Simulation summary

At the r2SCAN meta-GGA level, a random alloy of Hf0.5Sm0.5N (space group Fm-3m) shows an E$_{form}$ of -1.80 eV per atom. At the r2SCAN meta-GGA level, the (0 1 1) facet of Sc$_2$Ge$_3$ (space group Immm, orthorhombic) (terminated by a half layer of Ge, with Sc beneath) shows a surface energy per unit area of 0.85 J/m2. At the r2SCAN meta-GGA level, the (0 0 1) facet of Cu$_2$GaAlSe$_4$ (space group I-42m, tetragonal) (terminated by a half layer of Cu, with 2 Se beneath) shows an outward displacement of the outermost Cu atoms relative to the slab centre of -1.14 Å. According to r²SCAN with HSE06 band edges, a carbon atom occupying an oxygen lattice site in monoclinic La$_2$SiO$_5$ (atomic position 4e: 0.29, 0.07, 0.37) has a (4+/3+) CTL above the VBM of 2.55 eV, a (4+/3+) CTL below the CBM of 3.68 eV, a (3+/2+) CTL above the VBM of 3.01 eV, a (3+/2+) CTL below the CBM of 3.23 eV, a (1-/2-) CTL above the VBM of 3.75 eV and a (1-/2-) CTL below the CBM of 2.48 eV. According to r²SCAN with HSE06 band edges, Al on Si's site in Al4SiO8 (space group C2/m) (remark: further charges may be stable) has a (0/1-) CTL above the VBM of 1.59 eV and a (0/1-) CTL below the CBM of 5.04 eV. According to HSE06 hybrid DFT, the (1 1 0) facet of Ca$_3$Ga$_2$N$_4$ (space group C2/c, monoclinic) (Ca-terminated, with N beneath, from the bulk band edges) has an electron affinity (EA) of 0.04 eV. At the r²SCAN with HSE06 band edges level, a magnesium atom occupying a dysprosium lattice site in Dy$_2$OS$_2$ (space group Pnma, orthorhombic) (Wyckoff 4c, x = 0.16, y = 0.25, z = 0.76) (remark: further charges may be stable) shows an E$_{ZPL}$ (electron capture, initial charge 0) of 2.65 eV, a lattice reorganization energy λ (e⁻ capture, initial q = 0) of 0.87 eV, a ⟨ħω⟩ (e⁻ capture, initial q = 0) of 32 meV, a lower bound on the Huang–Rhys factor S for electron capture in charge state 0 of 27.2, a configuration-coordinate crossing-point barrier for electron capture by the 0 charge state of 0.91 eV and a luminescence peak if a centre of charge 0 captures an electron radiatively of 1.78 eV. At the r²SCAN with HSE06 band edges level, a hydrogen interstitial in CuScHfS$_4$ (space group Imma, orthorhombic) shows a (1+/0) CTL above the VBM of 0.89 eV and a (1+/0) CTL below the CBM of 0.01 eV. According to DD-RSH-CAM, an oxygen vacancy defect in In$_3$GaO$_6$ (space group Ia-3, cubic) (remark: further charges may be stable) has a (2+/1+) CTL above the VBM of 3.33 eV, a (2+/1+) CTL below the CBM of 0.48 eV, a (1+/0) CTL above the VBM of 3.46 eV and a (1+/0) CTL below the CBM of 0.36 eV. At the r²SCAN+U level, the (1 0 0) facet of BaMn$_3$(P$_2$O$_7$)$_2$ (space group P2$_1$/c, monoclinic) (terminated by a half layer of MnO$_2$, with O beneath) shows a calculated energy gap at the surface of 3.76 eV. According to r²SCAN with HSE06 band edges, a zirconium atom occupying an yttrium lattice site in YSc$_3$O$_6$ (space group Ia-3, cubic) has an unpaired electron number in the q = +1 state of 0.00, an unpaired electron number in the q = 0 state of 1 and an unpaired electron number in the q = -1 state of 0.00. According to r²SCAN+U, the (100) surface of Na5MnO4 (space group Pmn21) (ending in Na over Na and O, from the bulk band edges) has an ionization potential of 3.33 eV. At the r2SCAN meta-GGA level, the (0 0 1) facet of Sc$_5$SeS$_4$ (space group Immm, orthorhombic) (terminated by a half layer of ScSe, with S beneath) shows a scalar surface stress ½ Tr f (positive if tensile) of 1.6 N/m. At the r²SCAN+rVV10 level, the (1 1 1) facet of Y$_2$GaTe (space group Cmcm, orthorhombic) (YGa-terminated, with Y beneath) shows a scalar surface stress ½ Tr f (positive if tensile) of 1.1 N/m. At the r2SCAN meta-GGA level, arsenic hopping between interstitial positions in CdTe (space group F-43m, cubic) (zinc-blende, 1+ charge state) shows an energy barrier for three-dimensional migration of 0.59 eV. At the r²SCAN+rVV10 with HSE06 band edges level, a phosphorus atom occupying a nitrogen lattice site in hexagonal BN shows a (1+/0) CTL above the VBM of 0.71 eV, a (1+/0) CTL below the CBM of 4.80 eV, a (0/1-) CTL above the VBM of 4.86 eV, a (0/1-) CTL below the CBM of 0.66 eV, a (1-/2-) CTL above the VBM of 5.47 eV and a (1-/2-) CTL below the CBM of 0.05 eV. According to r²SCAN+rVV10, CuAlTe$_2$ (space group Pm, monoclinic) has a layer height h from lowest to highest nucleus of 3.39 Å, a layer strain upon isolation from the bulk of -0.3 %, a bulk interlayer spacing of 6.31 Å and a minimum interatomic separation between neighbouring layers of 4.07 Å. At the r2SCAN meta-GGA level, the (111) surface of C15 CaPd2 (space group Fd-3m) (ending in half a plane of Pd over Ca) shows a work function Φ of 2.82 eV. At the r²SCAN with HSE06 band edges level, a nitrogen atom occupying an oxygen lattice site in InSiO$_3$ (space group P-31m, trigonal) (in the growth regime where the defect forms most readily) shows a formation energy for E$_F$ in the middle of the band gap of 2.58 eV. According to r2SCAN meta-GGA, the (1 0 0) facet of LaPd$_5$Si$_2$ (space group Immm, orthorhombic) (LaPd$_5$Si$_2$-terminated, with LaPd$_5$Si$_2$ beneath) has an outward displacement of the outermost Pd atoms relative to the slab centre of -0.12 Å, an outward displacement of the outermost La atoms relative to the slab centre of -0.07 Å and an outward displacement of the outermost Si atoms relative to the slab centre of 0.06 Å. According to r²SCAN+rVV10 with HSE06 band edges, As on Li's site in KLi2AsSe4 (space group I-42m) (in the growth that favours it most) (remark: further charges may be stable) has a charge-state +2 formation energy (E$_F$ at the VB maximum) of -0.19 eV, a charge-state +1 formation energy (E$_F$ at the VB maximum) of 0.60 eV and a charge-state 0 formation energy (E$_F$ at the VB maximum) of 1.59 eV. According to r2SCAN meta-GGA, diffusion of tellurium-site chlorine via tellurium vacancies in ZnTe (zinc-blende, 1+ charge state) (remark: this method missed its lab check) has a migration barrier in all three dimensions of 1.96 eV. According to r²SCAN with HSE06 band edges, an oxygen atom occupying a nitrogen lattice site in Sr$_5$Mo$_2$N$_7$ (space group P-1, triclinic) (2i position, fractional coordinates 0.47, 0.35, 0.42) (remark: further charges may be stable) has a (1+/0) CTL above the VBM of 1.53 eV and a (1+/0) CTL below the CBM of 0.56 eV. According to r²SCAN+rVV10, Ag$_3$PuBr$_8$ (space group R-3m, rhombohedral) has a saturation magnetic polarisation J$_s$ of 0.10 T and a spin polarization ratio at the Fermi level of 94 %.